crystal & symmetry & case & functional & strain energy per atom [meV/atom] & avg. in-plane stress (+ = tension) [GPa] \\
\hline
orthorhombic SiSe2 & Ibam & (001) biaxial strain, ε = +0.75% & CHGNet 0.3.0+D3(BJ) (machine-learned potential) & 0.255 & 0.208 \\